Simulation summary

## Ca2Os2O7 [C2, monoclinic]
r2SCAN results
electrons per atom (filled shells, Os 5d): 5.3
band centre from the valence band top (filled shells, Os 5d): -4.73 eV
electrons per atom (filled shells, O 2p): 5.0
band centre from the valence band top (filled shells, O 2p): -4.22 eV

## Rb3ScSb2Te6 [C2/m, monoclinic]
r2SCAN+rVV10 results
electrons per atom (filled shells, Sb 5p): 2.6
electrons per atom (filled shells, Te 5s): 1.8
band centre from the valence band top (filled shells, Te 5s): -10.48 eV
electrons per atom (filled shells, Te 5p): 4.7
band centre from the valence band top (filled shells, Te 5p): -1.87 eV

## MgRuAl [I4mm, tetragonal]
r2SCAN results
electrons per atom (filled shells, Ru 4d): 7.9
band centre from the Fermi level (filled shells, Ru 4d): -1.84 eV
electrons per atom (filled shells, Al 3p): 2.4
band centre from the Fermi level (filled shells, Al 3p): -3.20 eV

## C12H18Cl4N4Zn [P-1, triclinic]
r2SCAN+rVV10 results
electrons per atom (filled shells, C 2p): 2.8
band centre from the valence band top (filled shells, C 2p): -5.11 eV
electrons per atom (filled shells, Cl 3p): 5.7
band centre from the valence band top (filled shells, Cl 3p): -1.68 eV

## BaMg2NiIn [P4/mmm, tetragonal]
r2SCAN results
electrons per atom (filled shells, In 5p): 3.2
band centre from the Fermi level (filled shells, In 5p): -2.01 eV

## AgSn2Se4 [Fd-3m, cubic]
r2SCAN+rVV10 results
electrons per atom (filled shells, Ag 4d): 9.8
band centre from the Fermi level (filled shells, Ag 4d): -4.38 eV
electrons per atom (filled shells, Sn 5s): 1.5
band centre from the Fermi level (filled shells, Sn 5s): -7.73 eV
electrons per atom (filled shells, Sn 5p): 2.0
electrons per atom (filled shells, Se 4p): 4.5

## Cd2(SO4)(OH)2 [C2/c, monoclinic]
r2SCAN results
electrons per atom (filled shells, O 2p): 5.0
band centre from the valence band top (filled shells, O 2p): -2.92 eV

## La2VPt3Ge4 [P-4m2]
r2SCAN results
electrons per atom (filled shells, Pt 5d): 8.9
band centre from the Fermi level (filled shells, Pt 5d): -3.91 eV
electrons per atom (filled shells, Ge 4s): 1.4
band centre from the Fermi level (filled shells, Ge 4s): -9.02 eV
electrons per atom (filled shells, Ge 4p): 2.9
band centre from the Fermi level (filled shells, Ge 4p): -3.44 eV

## Ag2CdGaF8 [P2/m]
r2SCAN results
electrons per atom (filled shells, Ga 4p): 0.5
band centre from the valence band top (filled shells, Ga 4p): -5.00 eV
electrons per atom (filled shells, F 2p): 5.7
band centre from the valence band top (filled shells, F 2p): -3.82 eV

## La3Tl2Sn5 [Cmmm]
r2SCAN results
electrons per atom (filled shells, Tl 6p): 1.7
band centre from the Fermi level (filled shells, Tl 6p): -2.76 eV
electrons per atom (filled shells, Sn 5s): 1.4
band centre from the Fermi level (filled shells, Sn 5s): -6.94 eV
electrons per atom (filled shells, Sn 5p): 2.5
band centre from the Fermi level (filled shells, Sn 5p): -2.11 eV

## NiCoMnTe3 [P21/m, monoclinic]
r2SCAN+rVV10 results
electrons per atom (filled shells, Te 5s): 1.9
band centre from the Fermi level (filled shells, Te 5s): -11.65 eV
electrons per atom (filled shells, Te 5p): 4.4
band centre from the Fermi level (filled shells, Te 5p): -3.35 eV

## BaZrS3 [C2/m, monoclinic]
r2SCAN+rVV10 results
electrons per atom (filled shells, Ba 5p): 6.0
band centre from the valence band top (filled shells, Ba 5p): -12.63 eV
electrons per atom (filled shells, Zr 4d): 2.7
electrons per atom (filled shells, S 3p): 4.9
band centre from the valence band top (filled shells, S 3p): -2.17 eV